Formula, Symmetry, Case, Theory, Directionally averaged hole effective mass (harmonic mean) [m0], Total energy per atom referenced to zero strain [meV atom⁻¹], Axial stress under uniaxial loading (tensile positive) [GPa]
HfTi3O8, "Immm, No. 71", "+1.6% uniaxial strain along [100], other dimensions held", r²SCAN+D3(BJ)-ATM, 2.080, 4.321, 7.822